MeOH adsorbed on bare Ge(100), with buckled dimers (p(2×2)), undissociated, 0.78 molecules/nm² by r2SCAN+rVV10 (remark: this method missed its lab check) -> adsorption energy, defined as E(adsorbate/surface) − E(surface) − E(free adsorbate) -0.89 eV
electron-impact ion-pair formation from gas-phase GeCl3(NCO) giving GeCl2(NCO)⁺ and Cl⁻ by r2SCAN-D4//ωB97X-D3(BJ) (remark: not checked against measurements) -> reaction threshold energy from thermochemistry at 0 K 8.63 eV
amorphous In-Ga-Zn oxide (In:Ga:Zn = 4:2:3), H atom (of a hydroxyl; nearest O at 0.971 and 1.96 Å; its O has In at 2.08 Å (which has 6 O), In at 2.20 Å (5 O)) at interstitial H (charge +1; as a hydroxyl; nearest metals Ga at 2.4 Å, Zn at 2.5 Å, In at 2.5 Å, Zn at 2.7 Å and In at 2.7 Å) by r2SCAN meta-GGA (remark: such values missed their lab check, which had only other elements; a learned potential made the glass) -> quadrupolar coupling C_Q(²H) 0.271 MHz, electric field gradient asymmetry parameter 0.07
isolated Al⁰–Nb⁰ atom pair, energetically most favorable electronic state identified by scalar-relativistic r2SCAN -> highest occupied one-electron energy level at an internuclear separation of 1.1 Å -3.99 eV, highest occupied one-electron energy level at an internuclear separation of 1.2 Å -3.66 eV, highest occupied one-electron energy level at an internuclear separation of 1.3 Å -3.41 eV, highest occupied one-electron energy level at an internuclear separation of 1.4 Å -3.66 eV, highest occupied one-electron energy level at an internuclear separation of 1.5 Å -3.77 eV, highest occupied one-electron energy level at an internuclear separation of 1.6 Å -3.89 eV
dissociation of adsorbed MoOBr2 into MoBr2* and O* on Si-terminated Mo5Si3(110) by rev-vdW-DF2 (remark: this method missed its lab check; the saddle has no imaginary mode on a rigid slab; the barrier may be too low, as DFT didn't follow the whole path) -> forward barrier Ea,fwd, referenced to the adsorbed reactant 0.19 eV
amorphous indium gallium zinc oxide with an atomic ratio of In:Ga:Zn = 10:1:1, O atom (bonded to 2 In and 1 Ga; 3.97 Å from the defect) at interstitial H (charge -1; as a hydroxyl; nearest metals In at 2.6 Å, In at 2.6 Å, In at 2.6 Å, In at 2.7 Å and In at 3.4 Å) by LAK on r2SCAN geometries (remark: such values missed their lab check; a learned potential made the glass; it may ionize in a larger cell; metals trap two of the electrons, and in HSE06 such forms are almost never as stable as charge +1) -> oxygen-17 quadrupolar coupling C_Q 4.24 MHz
the reaction CH3C(O)CHC(CH2)O* → CH3C(O)CHCCH2* + O* on Si-terminated PtSi(011) (axes b < a < c) by rev-vdW-DF2 -> breaking C-O bond distance at the TS 2.31 angstrom, modulus of the imaginary harmonic frequency of the transition structure on a rigid slab 200 1/cm, net charge on the adsorbate at the saddle point (Bader partitioning) -2.44 e, ΔZPE‡ (forward) -0.07 eV
amorphous indium gallium zinc oxide with an atomic ratio of In:Ga:Zn = 1:1:4, O atom (bonded to 1 In, 1 Ga and 1 Zn at 1.86 to 2.09 Å), quenched structure 2, no defects by r2SCAN with semicore states (remark: such values missed their lab check; a learned potential made the glass) -> oxygen-17 quadrupolar coupling C_Q -3.87 MHz
amorphous SiO2 with 4.1×10¹⁴ OH/cm², tetrakis(dimethylamido)hafnium adsorbed on a full inhibitor layer of bis(dimethylamino)dimethylsilane (bound by SiMe2(NMe2)2 + H* → SiC4H12N* + C2H7N; 2.1 per nm²), lateral cell area: 1.45 nm² by r2SCAN+rVV10 (remark: one patch of a glass that a learned potential made; the slab has a lower form) -> d_min(H_molecule–H_inhibitor) 2.24 angstrom, Δz of the precursor's Hf from the undisturbed layer's top heavy atom, positive above it 2.2 angstrom, sum of the Bader net atomic charges over the adsorbed molecule 0.00 e
polycrystalline CsCl-type RhAl line with an insulating liner 1 nm thick, trench twice as deep as wide, 295 K, diffuse walls, no grain boundaries by LAK + a Boltzmann-Landauer line model (remark: not checked against measurements; some of the line model's inputs missed their lab checks) -> line resistance per unit length at 12 nm trench width 810 Ω/μm
gas-phase dissociation TiCl(OMe) → Ti(OMe) + Cl by B2GP-PLYP-D3(BJ)//ωB97X-D3(BJ) (remark: not checked against measurements; a ground state's spin is unsure) -> bond strength (BDE, 0 K) 5.38 eV
the reaction SiI2(CH3)2* → SiI(CH3)2* + I* on Mo(110) by rev-vdW-DF2 (remark: not checked against measurements) -> reaction energy for separately adsorbed reactants and products -0.45 eV
clean Ru(0001) surface, surface Ru atom (bonded to 9 Ru, and to 2 C of the adsorbate; 0.1 Å above the adsorbate-free surface's top heavy atom) beside intact adsorbed hexafluoroacetylacetone (enol), coverage 0.99 × 10¹⁴ cm⁻² by r2SCAN+rVV10 -> Ru-Ru bond length (min) 2.62 angstrom, longest Ru–Ru bond length 2.84 angstrom, minimum substrate–adsorbate bond length d(Ru–C) 2.11 angstrom, length of the longest ruthenium–carbon bond to the adsorbed species 2.25 angstrom
Au(111) with a terrace Br coverage of 3.4 nm⁻², etch step *AuBr + *Br → AuBr2(g) (the Au is an adatom, and takes Br from the terrace), lateral cell area of 1.16 nm² by rev-vdW-DF2//r2SCAN+rVV10 (remark: not checked against measurements; its electronic state is in doubt; the open-shell product is less sure) -> Ea,overall (largest rise from any state to a later one, incl. desorption) 2.50 eV
non-polar orthorhombic (Pbcn) HfO2 with La on 6.25% of the cation sites and compensating vacancies on 1.56% of the O sites, stress-free, one quasi-random Hf30La2O63 cell by HSE06 on r2SCAN+rVV10 geometries (remark: not checked against measurements) -> offset of the highest occupied level from that of the polar Pca2_1 phase, aligned at the anions -0.21 eV, ΔEC relative to the polar Pca21 phase (aligned at the anions) -0.35 eV
O vacancy in a stack of monoclinic HfO2(001) sandwiched between TaN(001) electrodes, 1.9 Å from the outermost electrode layer at interface 2, site with 2 Hf + 1 Ta nearest neighbours, areal density 7.5×10¹³ cm⁻² by HSE06 hybrid DFT (remark: one site in one model; includes another atom's leaving its site; not checked against measurements) -> defect formation energy at the electrode Fermi level, referenced to O2 molecules 4.32 eV, scavenging energy for moving this site's O to an interstitial site inside the electrode (negative = favourable) 2.26 eV, oxygen scavenging energy of this site, with the O filling an existing N vacancy of the electrode (negative = favorable) 1.85 eV, ΔE for O transfer from this site to the nearest interface (negative = exothermic) -1.35 eV